r2SCAN gives Pd₃Pb₂Te₂ (Pmmn) an unscreened free-carrier plasma energy ħω_p of 3.07 eV, a smallest principal Drude plasma energy ħω_p of 2.56 eV, an energy of the lowest plasmon mode of 11.37 eV, a solar absorptance αs (opaque) of 49 %, a visible light transmittance of a 10 nm film of 26 % and an energy width ΔE of the hyperbolic window of 0.00 eV.
r²SCAN+rVV10 gives La₃BiTe₂ (Cmmm) an unscreened free-carrier plasma energy ħω_p of 3.88 eV, a smallest principal Drude plasma energy ħω_p of 3.59 eV, an energy of the lowest plasmon mode of 10.51 eV, a solar absorptance αs (opaque) of 61 %, a visible light transmittance of a 10 nm film of 56 % and an energy width ΔE of the hyperbolic window of 0.00 eV.
r²SCAN+rVV10 gives Rb₂SrI₃Br (Immm) a c-axis hole effective mass of 2.1 m_e, an effective mass of holes in the b direction of 2.2 m_e and an a-axis hole effective mass of 6.1 m_e.
r²SCAN+rVV10 predicts that YBr₃ (R-3) has an electric field gradient (EFG) Vzz at yttrium nuclei of 0.58 ×10²¹ V/m², an EFG asymmetry parameter η at the Y site of 0.00, an electric field gradient (EFG) Vzz at bromine nuclei of -9.85 ×10²¹ V/m², an EFG asymmetry parameter η at the Br site of 0.17, a magnitude of e²qQ/h at the Br site of 73.5 MHz and a highest nuclear quadrupole resonance frequency of bromine of 36.9 MHz.
r²SCAN+U gives Ni₂MnGeO₆ (R3) a nickel 3d occupation number per atom of 8.2, a normalized first moment of the occupied Ni 3d projected density of states about the VBM of -2.74 eV, a manganese 3d occupation number per atom of 4.8, a normalized first moment of the occupied Mn 3d projected density of states about the VBM of -4.63 eV, a germanium 4s occupation number per atom of 0.6 and a normalized first moment of the occupied Ge 4s projected density of states about the VBM of -8.57 eV.
r²SCAN+rVV10 gives Na₂Y₂UTe₆ (C2/m) a volume of 33.6 Å³/atom.
r2SCAN gives CaTeO₄ (P2₁/c) a ΔE(VB1–VB2) of 0.24 eV.
r2SCAN predicts that Cs₂KCdF₅ (Immm) has a ΔEf of -2.73 eV/atom.
r2SCAN gives Ta₁₄Pt (P4₂/mnm) a Ta 5d PDOS at EF (states/eV/Ta atom) of 0.63 and a Pt 5d PDOS at EF (states/eV/Pt atom) of 0.23.
r2SCAN gives NbMoGaC (P-3m1) a wavelength at the reflectance minimum of 600 nm and a R_min at the reflectivity dip of 44 %.
r²SCAN+rVV10 predicts that Ba₂La₄As₃O₂ (I4/mmm) has an elastic constant C11 of 116 GPa, an elastic constant C12 of 56.0 GPa, an elastic constant C13 of 30.2 GPa, an elastic constant C33 of 103 GPa, an elastic constant C44 of 22.9 GPa and an elastic constant C66 of 41.4 GPa.
r2SCAN predicts that Sr₄Zn₂AlSi₅ (P-6m2) has a C_abs/V of a small sphere in water (400–700 nm) of 13 μm²/μm³ and a C_abs/V of a small sphere in water (700–1350 nm) of 8.7 μm²/μm³.
r2SCAN gives Ba₅Ta₂O₉(O₂) (C2/c) a ⟨q_Bader⟩(Ba) of 1.60 e, a ⟨q_Bader⟩(Ta) of 2.90 e and a ⟨q_Bader⟩(O) of -1.25 e.
r2SCAN gives Y₅PdIn₂ (Pbam) a ΔEf of -0.57 eV/atom.
r2SCAN gives K₃ScSb₂O₆ (P-3m1) an electron effective mass in the ab plane of 0.74 m_e and an effective mass of electrons along the crystallographic c axis of 0.98 m_e.
r2SCAN gives ScMgSn₂ (P4/mmm) a reflectivity at 450 nm of 57 %, a reflectivity at 550 nm of 60 %, a reflectivity at 633 nm of 66 % and a reflectivity at 650 nm of 67 %.